Calculated properties

crystal; symmetry; system; theory; computed largest gap near EF [eV]; computed energy of the lowest unoccupied state relative to the highest occupied state [eV]
Hf3O8Zr; Pmm2, no. 25; neutral O vacancy (V_{O}) (site 4 of 6), 24-atom cell; DFT (LDA); 2.489; 0.872